Simulation summary

We ran DFT-PBEsol on NiAuSn6 (space group C2/m, no. 12) and found that its heat of formation is -0.11 eV/atom.